First-principles data

PET-OMat-S (machine-learned potential) gives the trigonal ScAlN$_2$ (11$\bar{2}$0) surface (P3m1) (slab thickness = 8.3 Å) a surface energy of 1.4 J/m2.

GLLB-SC predicts that monoclinic SnPbGe$_2$Se$_2$S$_2$ (Pm) has a calculated band gap of 1.6 eV.

MACE-MPA-0 (machine-learned potential) gives tetragonal CoRuCu$_2$Al$_8$ (I4/mmm) a formation energy of -0.3 eV/atom.

LDA gives the rhombohedral ZnSnSb$_2$ (11$\bar{2}$0) surface (R3m) (slab thickness = 6.7 Å) a surface energy of 0.6 J/m2.